Computed values

[RS-DDH] thiourea (P4/nmm): calculated E_g^dir = 6.597 eV
[HSE06+D3] Ga2STe (P-3m1): calculated E_g^dir = 0.727 eV
[LDA] cesium sodium scandium chloride double perovskite (Fm-3m) (remark: doubtful): reciprocal of the direction-averaged inverse hole effective mass = 1.448 mₑ
[HSE06+BSE] AgAlMo2O8 (P-3m1), on the lattice of ScAgMo2O8: binding energy of the first direct exciton = 2.061 eV, spectral position of the lowest-energy bright exciton = 3.519 eV, RI at 589 nm (incl. excitons) = 1.964
[PET-OMat-S (machine-learned potential)] Sn7Si2C (R3m): V/N = 29.4 Å3/atom
[HSE06] Ga4HfZr2 (Immm): V/N = 18.5 Å3/atom
[PET-OMat-S (machine-learned potential)] CuHfZr (I4mm) (remark: without LO-TO splitting): highest Γ-point phonon frequency = 190 cm^-1
[PET-MAD-S 1.6 (machine-learned potential)] Pd6SbY (P4/mmm), -1.2% uniaxial strain along [001]: E_strain = 0.786 meV/atom, uniaxial stress σ (positive in tension) = -1.273 GPa